Calculated properties

Formula, Case, Functional, Remark, Maximum cross-section σ_max of the 1st of 2 O K-edge absorption peaks [Mb], Absolute height of the 2nd of 2 peaks in the oxygen K-edge absorption spectrum [Mb]
a-InZnO (In:Zn = 5:1), "O atom (neighbours Zn at 2.08 Å (which has 4 O), In at 2.18 Å (5 O), In at 2.20 Å (6 O), In at 2.35 Å (6 O)), defect-free, quenched sample 2, 1 eV broadening, energy scale calibrated to ZnO's measured peak", LAK with a full core hole on r2SCAN geometries, not checked against measurements; a learned potential made the glass, 0.82, 1.04